Calculated properties

Task: estimate the r2SCAN result for BeSO4 in I-4.
Answer: length of lattice vector a 4.492 Å, lattice constant c 6.911 Å, volumetric mass density 2.502 g/cm³ and avg. NN distance r_NN 1.493 Å
In experiments on BeSO4 (I-4), a = 4.493, c = 6.894 Å (tetragonal) and the density is 2.443 g/cm³ (tetragonal).

Q: What does r2SCAN give for Rb in Fm-3m?
A: The EPC constant λ is 0.091 and the electron mean free path λ (300 K) is 59.12 nm.

Q: What does PBEsol give for WMo3 in P4/mmm (remark: doubtful)?
A: The density of states within about 0.2 eV of the Fermi energy is 0.515 states/eV per atom.

Q: What does mBJ give for wurtzite BN (+1.6% biaxial strain in the (11-20) plane, other dimensions held)?
A: The harmonic average of the effective mass of holes over crystal directions is 0.709 m_0.

Task: estimate the r2SCAN result for Cu3Au-type HfRh3 (-1.2% biaxial strain in the (001) plane).
Answer: density of states within about 0.2 eV of the Fermi energy 0.789 states/eV per atom, average v_F 4.702 10⁵ m/s, intraband plasma frequency ω_p (isotropic average) 6.167 eV, free-carrier plasma energy in the ab plane 6.233 eV, Drude plasma energy ħω_p along the c axis 6.031 eV and ⟨ρλ⟩ (orientational average) 7.343 10⁻¹⁶ Ω m²

Q: What does PBEsol give for hexagonal La2O2S (+3% biaxial strain in the (0001) plane)?
A: The strain along the (0001) plane normal is -2.632 %.

Q: What does PBEsol give for NaTlO2 in R-3m?
A: The theoretical direct gap E_g,dir is 0.788 eV.

Q: What does LDA+SOC give for Au in Fm-3m (+3% biaxial strain in the (110) plane)?
A: The density of states within about 0.2 eV of the Fermi energy is 0.310 states/eV per atom, the average v_F is 12.40 10⁵ m/s, the intraband plasma frequency ω_p (isotropic average) is 8.508 eV and the ⟨ρλ⟩ (orientational average) is 8.494 10⁻¹⁶ Ω m².
Experimentally, unstrained Au (Fm-3m) has a plasma energy of 9 eV.